Task: estimate the r²SCAN result for As4 Mg1 (space group P41212).
Answer: elastic stiffness constant C11 78.7 GPa, elastic stiffness constant C12 36.5 GPa, elastic stiffness constant C13 29.1 GPa, elastic stiffness constant C33 96.4 GPa, elastic stiffness constant C44 31.6 GPa and elastic stiffness constant C66 39.7 GPa

Task: estimate the r²SCAN result for cubic yttrium oxide fluoride (space group F-43m).
Answer: elastic stiffness constant C11 304 GPa, elastic stiffness constant C12 82.2 GPa and elastic stiffness constant C44 56.3 GPa

Task: estimate the r2SCAN+rVV10 and r2SCAN result for Ag2 Ba1 S2 Se2 Si1 (space group C2).
Answer: elastic stiffness constant C44 22.3 GPa, elastic stiffness constant C55 21.4 GPa, elastic stiffness constant C66 22.1 GPa, elastic stiffness constant C15 -11.3 GPa, elastic stiffness constant C25 -9.5 GPa and elastic stiffness constant C35 -13.1 GPa

Q: What does r²SCAN give for LaNb3O9 (space group C2)?
A: The elastic stiffness constant C46 is -0.1 GPa.

Task: estimate the r²SCAN result for Cu2 Mg1 S2 Se2 Si1 (space group Fmm2).
Answer: elastic stiffness constant C44 38.0 GPa, elastic stiffness constant C55 40.6 GPa and elastic stiffness constant C66 18.3 GPa

Task: estimate the r²SCAN result for CuCo4AlSe8 (space group F-43m).
Answer: elastic stiffness constant C11 151 GPa, elastic stiffness constant C12 71.3 GPa and elastic stiffness constant C44 58.7 GPa

Q: What does r2SCAN+U and HSE06 give for Mn2 O7 P1 V1 (space group Cm)?
A: The elastic stiffness constant C11 is 87.4 GPa, the elastic stiffness constant C12 is 70.3 GPa, the elastic stiffness constant C13 is 91.9 GPa, the elastic stiffness constant C22 is 152 GPa, the elastic stiffness constant C23 is 101 GPa and the elastic stiffness constant C33 is 177 GPa.

Q: What does r2SCAN+U and HSE06 give for Mg1 O10 V4 (space group Amm2)?
A: The elastic stiffness constant C44 is 4.1 GPa, the elastic stiffness constant C55 is 16.2 GPa and the elastic stiffness constant C66 is 58.4 GPa.

Q: What does r²SCAN give for Cd2 O1 S1 (space group Cmc21)?
A: The elastic stiffness constant C44 is 20.9 GPa, the elastic stiffness constant C55 is 19.7 GPa and the elastic stiffness constant C66 is 5.5 GPa.

Task: estimate the r²SCAN result for O8 Sn1 Ti1 Zr2 (space group P2).
Answer: elastic stiffness constant C11 302 GPa, elastic stiffness constant C12 168 GPa, elastic stiffness constant C13 170 GPa, elastic stiffness constant C22 251 GPa, elastic stiffness constant C23 97.3 GPa and elastic stiffness constant C33 319 GPa

Task: estimate the r²SCAN result for Cu4 Se4 Ti1 (space group I-42m).
Answer: elastic stiffness constant C11 106 GPa, elastic stiffness constant C12 47.6 GPa, elastic stiffness constant C13 53.6 GPa, elastic stiffness constant C33 103 GPa, elastic stiffness constant C44 34.7 GPa and elastic stiffness constant C66 42.1 GPa

Q: What does r2SCAN+rVV10 and HSE06 give for C4H6CuO5 (space group Pmn21)?
A: The elastic stiffness constant C44 is 14.7 GPa, the elastic stiffness constant C55 is 16.2 GPa and the elastic stiffness constant C66 is 10.9 GPa.

Q: What does r²SCAN give for BaBe(PO4)F (space group Cc)?
A: The elastic stiffness constant C11 is 135 GPa, the elastic stiffness constant C12 is 50.8 GPa, the elastic stiffness constant C13 is 48.2 GPa, the elastic stiffness constant C22 is 113 GPa, the elastic stiffness constant C23 is 51.8 GPa and the elastic stiffness constant C33 is 176 GPa.

Q: What does r²SCAN give for Al1 La1 Mo1 O6 (space group P312)?
A: The elastic stiffness constant C11 is 276 GPa, the elastic stiffness constant C12 is 133 GPa, the elastic stiffness constant C13 is 96.4 GPa, the elastic stiffness constant C33 is 188 GPa, the elastic stiffness constant C44 is 51.0 GPa and the elastic stiffness constant C15 is -30.2 GPa.

Q: What does r2SCAN+U and HSE06 give for ScV2O6 (space group Cm)?
A: The elastic stiffness constant C44 is 19.5 GPa, the elastic stiffness constant C55 is 74.4 GPa, the elastic stiffness constant C66 is 39.9 GPa, the elastic stiffness constant C15 is 7.6 GPa, the elastic stiffness constant C25 is -33.4 GPa and the elastic stiffness constant C35 is -28.8 GPa.

Q: What does r2SCAN+rVV10 and r2SCAN give for Ba2 Ga1 Sc1 Te5 (space group Cmc21)?
A: The elastic stiffness constant C44 is 12.2 GPa, the elastic stiffness constant C55 is 31.5 GPa and the elastic stiffness constant C66 is 21.5 GPa.

Task: estimate the r²SCAN result for Mg2 O6 Sc1 Ta1 (space group R3).
Answer: elastic stiffness constant C15 -6.9 GPa

Q: What does r2SCAN+U and HSE06 give for Ca2 Mo3 O8 (space group P63mc)?
A: The elastic stiffness constant C11 is 224 GPa, the elastic stiffness constant C12 is 132 GPa, the elastic stiffness constant C13 is 87.8 GPa, the elastic stiffness constant C33 is 123 GPa and the elastic stiffness constant C44 is 29.2 GPa.

Q: What does r²SCAN give for Bi1 Rh1 Se1 (space group P213)?
A: The elastic stiffness constant C11 is 216 GPa, the elastic stiffness constant C12 is 59.8 GPa and the elastic stiffness constant C44 is 53.9 GPa.

Q: What does r²SCAN give for Bi6 Cr2 O15 (space group Ccc2)?
A: The elastic stiffness constant C11 is 48.9 GPa, the elastic stiffness constant C12 is 31.1 GPa, the elastic stiffness constant C13 is 19.5 GPa, the elastic stiffness constant C22 is 54.5 GPa, the elastic stiffness constant C23 is 17.5 GPa and the elastic stiffness constant C33 is 51.0 GPa.

Task: estimate the r²SCAN result for Ag3PSe4 (space group Pmn21).
Answer: elastic stiffness constant C11 62.2 GPa, elastic stiffness constant C12 37.9 GPa, elastic stiffness constant C13 22.7 GPa, elastic stiffness constant C22 72.8 GPa, elastic stiffness constant C23 34.9 GPa and elastic stiffness constant C33 59.8 GPa

Q: What does r²SCAN give for C1 Cs3 O8 V1 (space group Cm)?
A: The elastic stiffness constant C44 is 12.9 GPa, the elastic stiffness constant C55 is 10.8 GPa, the elastic stiffness constant C66 is 5.5 GPa, the elastic stiffness constant C15 is -0.5 GPa, the elastic stiffness constant C25 is -1.0 GPa and the elastic stiffness constant C35 is -1.1 GPa.

Task: estimate the r2SCAN and HSE06 result for ordered Sr0.5Ca1.5CuO3 (space group Cm).
Answer: elastic stiffness constant C11 244 GPa, elastic stiffness constant C12 108 GPa, elastic stiffness constant C13 62.0 GPa, elastic stiffness constant C22 259 GPa, elastic stiffness constant C23 48.6 GPa and elastic stiffness constant C33 179 GPa

Q: What does r²SCAN give for O9 Pb3 Ti1 Zr2 (space group Cm)?
A: The elastic stiffness constant C44 is 59.1 GPa, the elastic stiffness constant C55 is 58.5 GPa, the elastic stiffness constant C66 is 61.8 GPa, the elastic stiffness constant C15 is 31.3 GPa, the elastic stiffness constant C25 is 8.4 GPa and the elastic stiffness constant C35 is 5.8 GPa.

Q: What does r2SCAN+rVV10 and r2SCAN give for beta-copper tetraiodomercurate?
A: The elastic stiffness constant C11 is 35.2 GPa, the elastic stiffness constant C12 is 24.8 GPa, the elastic stiffness constant C13 is 19.5 GPa, the elastic stiffness constant C33 is 28.4 GPa, the elastic stiffness constant C44 is 12.0 GPa and the elastic stiffness constant C66 is 17.4 GPa.

Q: What does r2SCAN+U and HSE06 give for CrSO4·3H2O (space group Cc)?
A: The elastic stiffness constant C44 is 10.2 GPa, the elastic stiffness constant C55 is 21.3 GPa, the elastic stiffness constant C66 is 18.0 GPa, the elastic stiffness constant C15 is -3.9 GPa, the elastic stiffness constant C25 is -1.4 GPa and the elastic stiffness constant C35 is -13.0 GPa.

Task: estimate the r²SCAN result for ordered MgSe0.5S0.5 (space group P-4m2).
Answer: elastic stiffness constant C11 87.3 GPa, elastic stiffness constant C12 29.3 GPa, elastic stiffness constant C13 47.4 GPa, elastic stiffness constant C33 68.0 GPa, elastic stiffness constant C44 28.4 GPa and elastic stiffness constant C66 11.0 GPa

Task: estimate the r²SCAN result for Cs2 Li1 O4 V1 (space group Cmc21).
Answer: elastic stiffness constant C11 83.8 GPa, elastic stiffness constant C12 17.7 GPa, elastic stiffness constant C13 15.1 GPa, elastic stiffness constant C22 45.4 GPa, elastic stiffness constant C23 19.8 GPa and elastic stiffness constant C33 64.9 GPa

Q: What does r2SCAN+rVV10 and r2SCAN give for defect chalcopyrite cadmium selenogallate?
A: The elastic stiffness constant C11 is 59.2 GPa, the elastic stiffness constant C12 is 26.7 GPa, the elastic stiffness constant C13 is 35.5 GPa, the elastic stiffness constant C33 is 57.7 GPa, the elastic stiffness constant C44 is 32.5 GPa and the elastic stiffness constant C66 is 27.0 GPa.

Q: What does r²SCAN give for As2 In1 O8 Sc1 (space group I-4m2)?
A: The elastic stiffness constant C11 is 255 GPa, the elastic stiffness constant C12 is 59.5 GPa, the elastic stiffness constant C13 is 119 GPa, the elastic stiffness constant C33 is 369 GPa, the elastic stiffness constant C44 is 75.9 GPa and the elastic stiffness constant C66 is 31.1 GPa.

Task: estimate the r²SCAN result for CaGa2As2O7 (space group R32).
Answer: elastic stiffness constant C11 141 GPa, elastic stiffness constant C12 76.7 GPa, elastic stiffness constant C13 31.1 GPa, elastic stiffness constant C33 101 GPa, elastic stiffness constant C44 13.8 GPa and elastic stiffness constant C14 5.9 GPa

Task: estimate the r²SCAN result for ordered Sr0.25Ca0.75HfO3 (space group Pm).
Answer: elastic stiffness constant C46 -1.1 GPa